Relaxed structures from a DFT study of a recoiling Hf atom in HfO2; monoclinic baddeleyite structure, axes a < b < c, β = 99°, bonded to 7 O, 192-atom cell at 0 K, towards that neighbour, 3° from pointing at a bonded neighbour, 112° from the c axis, on a line that passes 0.2 Å from the O atom 2.0 Å ahead

They can include metastable forms, forms that only their symmetry keeps from distorting, and reference structures, such as a clean host or a free molecule. Many lattices were held, and may come from another functional. Learned potentials proposed many of the starting structures, and made any amorphous part.

A supercell after a recoil (64 Hf and 128 O atoms), relaxed in r2SCAN:
192
Lattice="8.4685 0 10.3744 6.806 -5.1587 -10.4056 10.183 10.3175 -0.0208" pbc="T T T"
Hf 15.8 4.987 -9.515
Hf 10.59 -0.333 -9.038
Hf 12.88 2.522 -8.99
O 14.525 3.658 -8.709
O 9.59 -1.853 -8.128
O 11.336 1.354 -7.99
O 16.834 4.058 -8
O 7.367 -3.296 -7.536
O 12.039 -1.155 -7.499
O 13.689 1.903 -7.111
Hf 15.439 3.057 -6.849
Hf 9.14 -3.092 -6.505
Hf 12.48 0.568 -6.37
O 19.685 4.979 -6.357
O 14.179 -0.793 -6.094
O 14.154 4.441 -6.116
O 8.955 -1.001 -5.861
O 11.05 -3.451 -5.654
Hf 12.802 -2.27 -5.63
O 15.98 1.454 -5.459
O 10.918 1.516 -5.409
O 15.866 6.76 -5.28
O 6.35 -1.12 -5.194
O 16.395 3.92 -5.166
O 11.387 3.998 -5.18
O 8.448 -3.635 -4.684
O 11.534 -1 -4.713
O 8.177 1.17 -4.561
O 13.304 1.069 -4.487
O 13.176 6.149 -4.492
Hf 14.969 5.12 -4.277
Hf 4.756 -0.077 -4.201
Hf 9.695 -0.078 -4.168
Hf 15.043 0.019 -4.24
Hf 20.061 5.238 -4.247
Hf 6.878 -2.63 -3.783
O 13.876 -1.709 -3.754
Hf 12.07 2.559 -3.757
Hf 17.124 2.611 -3.811
Hf 12.053 7.672 -3.804
Hf 6.895 2.568 -3.746
O 18.861 3.758 -3.659
O 3.606 -1.622 -3.533
O 13.766 3.618 -3.471
O 8.623 3.669 -3.456
O 8.455 -1.382 -3.287
Hf 12.042 -2.149 -2.925
O 10.572 -3.596 -2.765
O 5.379 1.386 -2.801
O 15.631 1.391 -2.814
O 10.506 1.477 -2.8
O 15.548 6.55 -2.752
O 10.477 6.573 -2.831
O 16.136 -1.132 -2.68
O 5.857 -1.112 -2.578
O 10.978 4.09 -2.584
O 16.075 4.084 -2.59
O 21.148 4.146 -2.601
O 10.599 -0.929 -2.356
O 17.902 6.873 -2.043
O 13.015 -3.51 -1.853
O 7.744 1.796 -1.937
O 12.759 7.059 -1.866
O 12.813 1.874 -1.849
O 17.817 2.106 -1.843
Hf 14.67 -2.274 -1.68
Hf 14.547 2.942 -1.613
Hf 9.376 2.988 -1.627
Hf 19.607 2.997 -1.625
Hf 14.507 8.076 -1.633
Hf 9.199 -2.216 -1.493
O 13.016 -0.977 -1.437
Hf 17.054 0.294 -1.266
Hf 6.482 0.416 -1.181
Hf 11.644 5.52 -1.166
Hf 16.686 5.497 -1.173
Hf 21.802 5.497 -1.161
Hf 11.539 0.482 -1.147
O 3.199 -0.663 -0.982
O 23.481 4.317 -0.877
O 8.16 4.411 -0.853
O 13.359 4.455 -0.893
O 18.468 4.512 -0.912
O 8.096 -0.787 -0.737
O 4.996 1.564 -0.251
O 15.218 -3.654 -0.198
O 17.962 -1.412 -0.179
O 15.414 -1.073 -0.161
O 10.024 1.517 -0.188
O 15.162 1.506 -0.178
O 20.267 1.609 -0.246
O 10.045 6.642 -0.23
O 15.138 6.631 -0.178
O 20.302 6.664 -0.207
O 10.602 9.137 -0.103
O 5.451 -1.178 0.022
O 10.551 3.987 -0.011
O 15.672 4 0.024
O 20.751 4.054 0.017
O 10.513 -1.147 0.108
O 5.288 4.082 0.178
O 17.527 6.273 0.634
O 17.518 0.909 0.698
O 12.368 0.959 0.703
O 2.256 1.06 0.672
O 7.313 1.106 0.685
O 7.269 6.198 0.715
O 22.65 6.21 0.689
O 12.318 6.129 0.774
Hf 3.901 -0.08 0.945
Hf 8.956 -0.074 1.03
Hf 14.148 0.054 1.048
Hf 8.978 5.123 0.953
Hf 14.064 5.096 1.009
Hf 19.181 5.126 0.977
Hf 16.489 -2.398 1.078
Hf 11.287 -2.612 1.437
Hf 6.101 2.524 1.403
Hf 11.234 2.538 1.395
Hf 16.31 2.496 1.383
Hf 16.257 7.644 1.42
Hf 11.161 7.736 1.401
O 13.059 -1.601 1.617
O 12.92 8.73 1.625
O 7.861 3.611 1.731
O 12.938 3.551 1.682
O 17.985 3.623 1.667
O 7.762 -1.521 1.767
O 4.746 1.219 2.266
O 9.677 1.409 2.378
O 14.706 1.487 2.417
O 14.661 6.549 2.415
O 9.629 6.555 2.373
O 19.876 6.586 2.373
O 15.317 -0.919 2.489
O 10.13 -1.117 2.64
O 10.22 4.087 2.554
O 15.225 4.054 2.63
O 20.271 4.055 2.607
O 15.205 9.067 2.6
O 17.114 1.755 3.209
O 6.919 1.843 3.311
O 17.042 6.952 3.256
O 22.253 7.02 3.266
O 11.909 1.919 3.35
O 11.819 7.248 3.389
Hf 8.781 2.954 3.481
Hf 13.834 -2.241 3.587
Hf 13.63 3.006 3.639
Hf 18.708 2.99 3.576
Hf 18.73 8.079 3.56
Hf 13.554 8.214 3.593
Hf 5.574 0.18 3.932
Hf 10.831 0.303 4.002
Hf 15.873 0.395 4.032
Hf 20.977 5.548 3.99
Hf 10.791 5.598 3.985
Hf 15.773 5.556 4.039
O 12.577 -0.715 4.206
O 12.524 4.606 4.224
O 7.337 -0.742 4.298
O 17.491 4.399 4.308
O 9.217 1.489 4.939
O 19.364 6.631 4.947
O 14.297 1.504 4.985
O 14.255 6.744 4.998
O 9.749 4.004 5.119
O 9.652 -1.184 5.187
O 14.744 4.052 5.262
O 14.79 9.221 5.258
O 6.401 1.157 5.779
O 11.442 0.839 5.904
O 11.439 6.208 5.919
O 16.609 6.243 5.859
Hf 8.088 -0.049 6.139
Hf 18.294 5.103 6.15
Hf 13.08 5.109 6.32
Hf 10.384 2.476 6.498
O 12.209 3.285 6.549
Hf 15.408 7.679 6.606
O 17.095 8.834 6.893
O 8.773 1.381 7.552
O 13.875 6.642 7.577
O 19.45 9.222 7.728
O 14.381 4.029 7.885
O 12.004 4.943 8.303
O 11.046 1.869 8.392
O 16.184 6.979 8.459
Hf 17.904 8.064 8.7
Hf 12.651 3.04 8.758
Hf 9.947 0.331 9.155
Hf 14.92 5.569 9.235
